| compound | symmetry | case | method | result |
|---|---|---|---|---|
| InGa3AsSb3 | P3m1, no. 156 | cell parameters taken from InGa3PSb3 | DFT (r2SCAN) | N(E) within ~0.2 eV of EF 0.047 states/eV per atom |
| TaNb2C2 | R-3m | - | vdW-DF-cx | ΔEf -0.65 eV per atom |